DFT results

TaNbCr2Mo8 in C2/m by PET-OMat-S (machine-learned potential) => volume per atom 16 A^3/atom
magnesium silver gold oxide Mg2AgAuO4 in Cmmm, no. 65 by SevenNet-0 (machine-learned potential) => volume per atom 12 A^3/atom
Zr-Mn-Cu compound Zr6MnCu in Cmmm, no. 65 by r²SCAN => volume per atom 20 A^3/atom
BaSbP2 in C2/m, no. 12 by vdW-DF3-opt2 => volume per atom 27 A^3/atom
Sb4As2Te3Se in Cm by r2SCAN+D3(BJ) => volume per atom 29 A^3/atom
ZrCl2I2 in C2/c by PET-OMat-S+D3(BJ) (machine-learned potential) => volume per atom 34 A^3/atom
Mg-Rh-Ag compound Mg4Rh2Ag3 in P-3m1, no. 164 by r²SCAN => volume per atom 16 A^3/atom
Pt-Pd-Zn compound Pt2Pd3Zn2 in C2/m, no. 12 by PBEsol => volume per atom 14 A^3/atom
Li2CeN2 in P-3m1 by HSE06 => volume per atom 12 A^3/atom
Ta-Nb-Ga compound TaNb3Ga2 in Amm2, no. 38 by PET-OMAD-S (machine-learned potential) => volume per atom 17 A^3/atom
La-Au-Ag-Ga compound LaAu4AgGa2 in R-3m, no. 166 by r2SCAN+D4 => volume per atom 20 A^3/atom
Cd-La-Li compound Cd4LaLi in Pmma, no. 51 by PBEsol => volume per atom 22 A^3/atom
PbHgCu2S3Se in Cm, no. 8 by MACE-MPA-0 (machine-learned potential) => volume per atom 24 A^3/atom
SnIn2SiO6 in P31m, no. 157 by BLYP => volume per atom 17 A^3/atom
Ba3SrAu2O in Immm by PBEsol => volume per atom 31 A^3/atom
La-Pd-Bi compound LaPdBi2 in P4/nmm, no. 129 by r²SCAN => volume per atom 28 A^3/atom